{"compound": "Pd5NiGe4", "space_group": "Pm, no. 6", "system": "+1.5% uniaxial deformation along [100]", "method": "DFT-r2SCAN", "first-shell Pd bond distance (max.) [Å]": 3.189, "average lateral strain [%]": -0.724}